With r2SCAN ΔSCF on r2SCAN+rVV10 geometries, we obtain for a C atom (in C2H5; bonded to 2 H and C, and to 2 Ru of the surface) of reacted ZnEt2 (split into C2H5Zn (on Ru) and C2H5 (on Ru)) on Ru(0001)-(2×2) with 0.25 ML of O in hcp sites (adsorption density 0.57 nm⁻²) (remark: not checked against measurements; other products may be lower) a core-level C 1s binding-energy shift (relative to C bonded to 2 H, C and Zn in gaseous ZnEt2, after adding the adsorbate-free surface's work function) of -0.49 eV, an initial-state part of the C 1s shift (relative to C bonded to 2 H, C and Zn in gaseous ZnEt2, after adding the adsorbate-free surface's work function) of 2.44 eV and a final-state (screening) part of the C 1s shift (relative to C bonded to 2 H, C and Zn in gaseous ZnEt2, after adding the adsorbate-free surface's work function) of -2.93 eV.
With PBEsol on r2SCAN geometries, we obtain for an interstitial Ir atom in amorphous SiOC with 9% C and no H (EF at midgap) (remark: not checked against measurements; the glass is a bond-switching model) an energetically favored charge state of 1 e.
With rev-vdW-DF2, we obtain for the transition-state structure for O diffusing into Mo3Si(110) (Si termination) (10.3×10¹⁴ O atoms/cm² adlayer (7 per cell), weakest-bound atom, others on the surface, between most stable sites at ≤ 2.15 Å and 2.15–4.3 Å depth) a vibrational wavenumber of O in the frozen host (lower of two modes normal to the path) of 598 cm^-1 and a frozen-host vibration frequency of the oxygen atom for the harder of its two modes transverse to the path of 652 cm^-1.
Calculations on V_Ge near the GeO2/Ge(001) interface (3.5 Å on the Ge side of interface 1, site bonded to 4 Ge atoms) with HSE06 hybrid DFT (remark: one site in one model; this method missed its lab check) yield an isotropic 73Ge hyperfine splitting constant of the atom bearing the most spin density, in the +1 charge state of -116.8 MHz.
With G0W0@ωB97X-D3(BJ)//ωB97X-D3(BJ), we obtain for gaseous Bi(NH2) (name: amidobismuth) (remark: not checked against measurements) an ionization energy of occupied level 7, counted from the highest, degenerate levels grouped of 16.0 eV, an ionization energy of occupied level 8, counted from the highest, degenerate levels grouped of 17.1 eV, an ionization energy of occupied level 9, counted from the highest, degenerate levels grouped of 18.7 eV and an ionization energy of occupied level 10, counted from the highest, degenerate levels grouped of 25.9 eV.
With HSE06+D3(BJ)//r2SCAN+rVV10, we obtain for the Al_2 cluster on a 1T-SnS2 monolayer (without surface reaction) (remark: the same calculation in r2SCAN+rVV10 missed its lab check; rests on an intact structure that is metastable against reacting with the surface) a heaped or upright minus flat-lying energy difference of 0.72 eV.
With HSE06 hybrid DFT, we obtain for a hafnium–magnesium defect pair (Hf_{Al}–Mg_{Al}) in θ-Al2O3 [C2/m] (charge -1, spin 1/2, on the Al site with 6 O at a mean 1.93 Å and the Al site with 6 O at a mean 1.93 Å, about C1 symmetry, nucleus: O with 3 Al at 1.78 to 1.83 Å, 3.18 Å from the atom with the most spin) a site-projected net spin of p character (PAW sphere) of 0.040 electrons.
Calculations on the ligand transfer F* + Al(CH3)3 → CH3* + AlF(CH3)2, which hands CH3 to a top Zr atom (originally bonded to 6 F; already with 1 CH3 in place of as many F) on (100)-oriented β-ZrF4 surface (1.54 nm² supercell) with HSE06-D3(BJ)//r2SCAN+rVV10 (remark: not checked against measurements) yield a binding energy of the reactant on the surface before reaction (negative if bound) of -1.08 eV, an energy of reaction from the isolated reactants to the adsorbed products, without desorption of -0.61 eV and a reaction energy with the surface in its lowest-energy configuration found, separated reactants to separated products of 0.44 eV.